Computed values

Sr<sub>2</sub>Pd in P-62m / r2SCAN / D<sub>calc</sub> 4.80 g cm⁻³ / atomization energy per atom 2.96 eV atom⁻¹ / N(E<sub>F</sub>) 0.29 per eV per atom
Ba<sub>2</sub>TeF<sub>2</sub> in I4/mmm / G0W0 from r2SCAN (with r2SCAN's spin-orbit coupling added) / calculated minimum direct band gap (G0W0+SOC) 3.93 eV / calculated G₀W₀+SOC gap difference E<sub>g</sub>(direct) − E<sub>g</sub>(fundamental) 0.01 eV